Calculated properties

Compound & Symmetry & System & Functional & Remark & Result \\
\hline
CaPt2Ga2 & P4/nmm, no. 129 & (1 0 0) surface plane, 4.1 Å film & HISS+SOC & doubtful & electronic density of states near the Fermi level (within about 0.2 eV) 0.251 states/eV per atom \\
Ti2MoPd & Fm-3m & (110) surface, 11.0 Å film & HSE06 & - & electronic density of states near the Fermi level (within about 0.2 eV) 0.516 states/eV per atom \\
HfVGe & P4/nmm & - & HSE06 & - & electronic density of states near the Fermi level (within about 0.2 eV) 0.289 states/eV per atom \\
Mg3MoN3 & Cmcm, no. 63 & (0 0 1) surface plane, 11.1 Å film & HSE06 & - & electronic density of states near the Fermi level (within about 0.2 eV) 0.163 states/eV per atom \\
Au3In2Sn & P21/m & (010) surface, 3.8 Å film & PBEsol & doubtful & electronic density of states near the Fermi level (within about 0.2 eV) 0.481 states/eV per atom \\
Mg3La4Sc & P4/mmm, no. 123 & (1 1 0) surface plane, 11.0 Å film & HSE06 & - & electronic density of states near the Fermi level (within about 0.2 eV) 0.874 states/eV per atom \\
PdAu3In2 & C2/m, no. 12 & (1 0 0) surface plane, 12.0 Å film & HSE06 & - & electronic density of states near the Fermi level (within about 0.2 eV) 0.245 states/eV per atom \\
Pt2Ag5 & - & slab model of the (100) surface, about 9 Å thick ({310} on the underlying cubic axes), with Au for the outermost Ag & PBEsol & doubtful & electronic density of states near the Fermi level (within about 0.2 eV) 0.351 states/eV per atom \\
YScInAl & F-43m, no. 216 & - & HSE06 & - & electronic density of states near the Fermi level (within about 0.2 eV) 0.364 states/eV per atom \\
NbCrTe5 & P21/m, no. 11 & (0 1 0) surface plane, 9.6 Å film & r2SCAN & - & electronic density of states near the Fermi level (within about 0.2 eV) 0.322 states/eV per atom; degree of spin polarisation around EF 67.91 %; maximum local spin moment 3.436 μB \\
FeIr2Rh & - & slab model of the (100) surface, about 8 Å thick ({110} on the underlying tetragonal axes), with Ru for the outermost Fe & r2SCAN & doubtful & electronic density of states near the Fermi level (within about 0.2 eV) 1.103 states/eV per atom; degree of spin polarisation around EF -8.51 %; maximum local spin moment 3.211 μB \\
Ti2Ta2Zn & Fmmm, no. 69 & (1 0 0) surface plane, 6.9 Å film & r2SCAN & - & electronic density of states near the Fermi level (within about 0.2 eV) 1.300 states/eV per atom \\
CoPtSi & F-43m & (110) surface, 9.6 Å film & MS-B86bl & - & electronic density of states near the Fermi level (within about 0.2 eV) 0.551 states/eV per atom \\
TaPt8 & I4/mmm, no. 139 & (0 0 1) surface plane, 5.9 Å film & LDA & - & electronic density of states near the Fermi level (within about 0.2 eV) 0.962 states/eV per atom \\
WSnS4 & Pmmn, no. 59 & nanosheet, 2 layers & r2SCAN+rVV10 & - & electronic density of states near the Fermi level (within about 0.2 eV) 0.256 states/eV per atom \\
Ti2Rh & I4/mmm & (110) surface, 10.7 Å film & HISS & - & electronic density of states near the Fermi level (within about 0.2 eV) 0.590 states/eV per atom \\
BaCu2GaS4 & I-42m, no. 121 & (1 0 0) surface plane, 9.5 Å film & r2SCAN & doubtful: the cell's symmetry or starting geometry may have kept it from a lower structure & electronic density of states near the Fermi level (within about 0.2 eV) 0.642 states/eV per atom \\
Ag4Al5 & P-1, no. 2 & (1 0 0) surface plane, 8.1 Å film & HSE12 & doubtful & electronic density of states near the Fermi level (within about 0.2 eV) 0.301 states/eV per atom \\
Cd2HgO3 & R-3m & (10-10) surface, 4.9 Å film & r2SCAN & - & electronic density of states near the Fermi level (within about 0.2 eV) 0.222 states/eV per atom \\
RuWO5 & Pmma, no. 51 & (1 0 0) surface plane, 5.8 Å film & mBEEF & - & electronic density of states near the Fermi level (within about 0.2 eV) 0.587 states/eV per atom \\
HoB12 (holmium dodecaboride) & Fm-3m, no. 225 & (0 0 1) surface plane, 3.7 Å film & PBEsol & doubtful & electronic density of states near the Fermi level (within about 0.2 eV) 0.540 states/eV per atom; degree of spin polarisation around EF -36.79 % \\
Ti3Nb3GeSi2 & - & slab model of the (10-10) surface, about 12 Å thick (on the ordered crystal's own axes) & v2-sregTM & - & electronic density of states near the Fermi level (within about 0.2 eV) 0.844 states/eV per atom \\
Ni2Sn3 & - & (0001) film, about 12 Å thick & MGGAC & doubtful & electronic density of states near the Fermi level (within about 0.2 eV) 0.444 states/eV per atom \\
Mg3Y3AuCu2 & P-62m, no. 189 & (10-10) surface plane, 19.2 Å film & r2SCAN+SOC & - & electronic density of states near the Fermi level (within about 0.2 eV) 0.859 states/eV per atom \\